First-principles data

| Compound | Space group | Case | Theory | Remark | Result | experiment |
|---|---|---|---|---|---|---|
| LiSn2Cl5 | P1 | +3% biaxial strain in the (001) plane, other dimensions held | DFT (PBEsol) | - | hole mass (harmonic mean over directions) 1.213 m_e; energy relative to the unstrained cell 3.255 meV/atom; mean in-plane stress, positive in tension 0.688 GPa | - |
| Ti₂ZrBa₃O₉ | #38 | P = 12 GPa | r2SCAN-L | doubtful | hole mass (harmonic mean over directions) 1.427 m_e | - |
| TiSnPb₂O₆ | #225 | - | r2SCAN meta-GGA | - | hole mass (harmonic mean over directions) 0.574 m_e | - |
| rhombohedral Bi₂Te₃ | - | uniaxial strain ε = +2.4% along [0001] | DFT-LDA | doubtful: the gap is so narrow that the bands may be inverted | hole mass (harmonic mean over directions) 0.066 m_e | unstrained Bi2Te3 (R-3m): hole mass 0.21 m_e (300 K) |
| PaRbF₆ | #67 | - | r2SCAN meta-GGA | doubtful | hole mass (harmonic mean over directions) 5.403 m_e | - |
| SrRa₄Te₅ | #166 | using the Ba₄SrTe₅ cell parameters | DFT (PBEsol) | - | hole mass (harmonic mean over directions) 0.428 m_e | - |
| Cu₃Na₂RbP₂ | #166 | - | TASK | - | hole mass (harmonic mean over directions) 0.352 m_e | - |
| AgScBaSe₃ | #11 | biaxial ε∥ = -1.6%, (001) plane | r2SCAN meta-GGA | - | hole mass (harmonic mean over directions) 0.482 m_e; energy relative to the unstrained cell 3.038 meV/atom; mean in-plane stress, positive in tension -1.047 GPa | - |
| CdCaC₂O₆ | #148 | using the CaMgC₂O₆ cell parameters | r2SCAN meta-GGA | - | hole mass (harmonic mean over directions) 1.739 m_e | - |
| BeCd₄S₅ | #119 | - | DFT (PBEsol) | - | hole mass (harmonic mean over directions) 0.335 m_e; shear modulus (Hill average) 21.30 GPa; Young's modulus (Hill average) 57.75 GPa; elastic constant C11 96.99 GPa; elastic constant C12 39.09 GPa | - |
| TiSnPtS6 | R3 | - | rev-vdW-DF2 | - | hole mass (harmonic mean over directions) 0.996 m_e | - |
| SrHOF | #186 | under +4.5% shear between [1-100] and [11-20] | DFT (PBEsol) | doubtful: two programs disagree under PBEsol | hole mass (harmonic mean over directions) 6.304 m_e | - |